Simulation summary

When LiCa$_6$LaTi$_8$O$_{24}$ in Pm, No. 6 is calculated with HSE06, the calculated band-gap energy (incl. SOC) is 3.96 eV. When O'-form phosphorus(V) oxide is calculated with r²SCAN, the density is 2.87 g/cc, the energy relative to competing phases is -250 meV atom⁻¹ and the crystal binding energy relative to isolated atoms is 5.11 eV/atom. In experiments on P2O5 (Pnma), the density is 2.89 g/cm³ (O′ (orthorhombic)). In experiments on P4O10 (phase not stated), the cohesive energy is 1612.8 kcal/mol (crystalline, atomization enthalpy at 298 K, thermochemical enthalpies). We ran HSE06, as a correction to r2SCAN+rVV10 on the (100) facet of In(SeO$_4$)(OH) in P$\bar{1}$, No. 2 (remark: about 0.9 eV less on a face of like energy) and found that its HSE06 ionization potential is 10.76 eV and its HSE06 electron affinity of the most stable surface is 5.90 eV. When Cs$_2$Ba$_4$Sc$_{22}$Ge$_6$N$_{17}$ in I4/mmm, No. 139 is calculated with r²SCAN (remark: the magnetic order is undecided), the magnetization M is 0.02 μB per atom. When Rh$_2$WO$_6$ in I4/m, No. 87 is calculated with r²SCAN, the mean atomic volume is 13.4 A^3/atom. We ran r2SCAN+rVV10 on Sc2HfPt3SnSb2 in I-4m2 and found that its mean atomic volume is 21.1 A^3/atom. We ran r²SCAN on Ta$_4$Mo$_9$Sb$_4$ in C2/m, No. 12 and found that its mean atomic volume is 18.1 A^3/atom. When an AcAsSe(100) slab in Pnma, No. 62 is calculated with r²SCAN, the E$_{surf}$ is 0.60 J/m^2. We ran r²SCAN on Ba$_2$FeTiO$_6$ in I4/mmm, No. 139 and found that its mean atomic volume is 12.7 A^3/atom. We ran r²SCAN on Ba$_4$AcIn$_2$SnO$_{10}$ in P4/mmm, No. 123 and found that its E$_f$ is -2.55 eV/atom. We ran r2SCAN+rVV10 on RbLi11TaSb3S16 in P-1 and found that its E$_f$ is -1.07 eV/atom. We ran r²SCAN on TaVC$_2$ in I4$_1$/amd, No. 141 and found that its largest atomic magnetic moment is 0.82 μB, its μ$_{0M}$ is 0.00 T, its modulus of the electron spin polarization P(E$_F$) is 0.00 % and its E(lowest non-FM order) − E(FM) is -56 meV per magnetic atom. We ran r²SCAN on Pt$_5$SnSb in P4/mmm, No. 123 and found that its E$_f$ is -0.34 eV/atom. When alpha-sodium cobalt oxide is calculated with HSE06, the E$_f$ is -1.51 eV/atom. We ran r²SCAN on Ba$_2$WRe$_2$O$_{12}$ in P$\bar{1}$, No. 2 and found that its bulk modulus K is 27 GPa. When Y$_5$ZrGe$_3$Se$_3$ in Cm, No. 8 is calculated with r²SCAN, the bulk modulus K is 76 GPa.